Calculated properties

Q: What does r2SCAN+rVV10 give for a Nb3Sn (110) [Pm-3n]/CuInTe2 (110) [I-42d] stack?
A: The shortest distance across the interface is 2.60 angstrom and the interface dipole is -0.97 eV.

Q: What does r2SCAN+rVV10 give for a ThNi2 (0001) [P6/mmm]/V2O5 (001) [P21/m] stack?
A: The shortest distance across the interface is 1.98 angstrom and the interface dipole is -4.03 eV.

Task: estimate the r2SCAN+rVV10 result for a Fe (110) [Im-3m]/Si2N2O (100) [Cmc21] stack.
Answer: shortest distance across the interface 1.92 angstrom

Task: estimate the r2SCAN+rVV10 result for a SrHg (110) [Pm-3m]/Cu2SnS3 (010) [Cc] stack.
Answer: shortest distance across the interface 2.90 angstrom and interface dipole -1.71 eV

Task: estimate the r2SCAN+rVV10 result for a Cr (100) [Im-3m]/ZnSe2 (100) [Pa-3] stack.
Answer: shortest distance across the interface 2.37 angstrom and interface dipole -0.71 eV

Q: What does r2SCAN+rVV10 give for a NiAl (110) [Pm-3m]/Ge4As2Te7 (0001) [R-3m] stack?
A: The shortest distance across the interface is 2.56 angstrom and the interface dipole is 0.51 eV.

Q: What does r2SCAN+rVV10 give for a MoB (001) [I41/amd]/C (100) [Fd-3m] stack?
A: The shortest distance across the interface is 1.52 angstrom and the interface dipole is -0.60 eV.

Q: What does r2SCAN+rVV10 give for a HfRu (110) [Pm-3m]/BaO2 (001) [I4/mmm] stack?
A: The shortest distance across the interface is 1.99 angstrom and the interface dipole is -0.32 eV.

Task: estimate the r2SCAN+rVV10 result for a TmIn3 (110) [Pm-3m]/SiGe (110) [F-43m] stack.
Answer: shortest distance across the interface 2.73 angstrom and interface dipole -1.44 eV

Task: estimate the r2SCAN+rVV10 result for a ThN (100) [Fm-3m]/B (10-11) [R-3m] stack.
Answer: shortest distance across the interface 2.55 angstrom and interface dipole -2.57 eV

Q: What does r2SCAN+rVV10 give for a Pd2B (110) [Pnnm]/Al4SiC4 (10-10) [P63mc] stack?
A: The shortest distance across the interface is 1.51 angstrom and the interface dipole is 0.32 eV.

Q: What does r2SCAN+rVV10 give for a MgAu (110) [Pm-3m]/Zn2SnO4 (001) [Imma] [spinel (100)] stack?
A: The shortest distance across the interface is 1.95 angstrom and the interface dipole is 0.22 eV.

Task: estimate the r2SCAN+rVV10 result for a Be (10-10) [P63/mmc]/GaBO3 (10-14) [R-3c] stack.
Answer: shortest distance across the interface 1.64 angstrom and interface dipole 0.19 eV

Task: estimate the r2SCAN+rVV10 result for Cmcm ScGe2(010) on Cmce Bi2TeO6(010).
Answer: shortest distance across the interface 2.04 angstrom and interface dipole -3.13 eV

Q: What does r2SCAN+rVV10 give for an In (001) [I4/mmm]/CdTe (100) [F-43m] stack?
A: The shortest distance across the interface is 3.04 angstrom and the interface dipole is -0.52 eV.

Q: What does r2SCAN+rVV10 give for a ZrN (100) [Fm-3m]/AgLaOS (001) [P4/nmm] stack?
A: The shortest distance across the interface is 2.23 angstrom and the interface dipole is -1.88 eV.